Computed values

crystal, system, method, remark, result
amorphous In-Zn mixed oxide with a molar In-to-Zn ratio of 1:2, "O atom (bonded to 2 In and 2 Zn at 1.95 to 2.19 Å), quenched, defect-free, sample ID 4", r2SCAN with semicore states, such values missed their lab check; a learned potential made the glass, nuclear quadrupole coupling constant C_Q of ¹⁷O 4.92 MHz
amorphous In-Ga oxide (In:Ga = 1:5), "O atom (bonded to 3 Ga; 3.28 Å from the defect) at interstitial H (charge -1; as a hydroxyl; nearest metals Ga at 2.3 Å, Ga at 2.6 Å, In at 2.7 Å, Ga at 2.8 Å and Ga at 3.1 Å)", HSE06 on r2SCAN geometries, "such values missed their lab check; a learned potential made the glass; metals trap two of the electrons, and in HSE06 such forms are almost never as stable as charge +1", nuclear quadrupole coupling constant C_Q of ¹⁷O 4.93 MHz
amorphous phase of In-Ga-Zn-O with 3:2:1 cation stoichiometry, "O atom (bonded to 2 In and 1 Ga; 3.94 Å from the defect) at interstitial H (charge -1; as a hydroxyl; nearest metals Ga at 2.3 Å, Ga at 2.5 Å, In at 2.6 Å, In at 3.1 Å and In at 3.2 Å)", HSE06 on r2SCAN geometries, "such values missed their lab check; a learned potential made the glass; metals trap two of the electrons, and in HSE06 such forms are almost never as stable as charge +1; includes a lasting rearrangement of the glass", nuclear quadrupole coupling constant C_Q of ¹⁷O 5.93 MHz
amorphous In-Ga mixed oxide with a molar In-to-Ga ratio of 2:1, "O atom (bonded to 3 In; 3.11 Å from the defect) at an O vacancy holding one H (charge +1; as H on metal; the missing O was bonded to 2 In and 1 Ga; nearest metals Ga at 1.9 Å, In at 2.1 Å, In at 2.2 Å, In at 3.4 Å and In at 3.6 Å)", r²SCAN, such values missed their lab check; a learned potential made the glass, nuclear quadrupole coupling constant C_Q of ¹⁷O 3.33 MHz; asymmetry parameter of the nuclear quadrupole interaction 0.30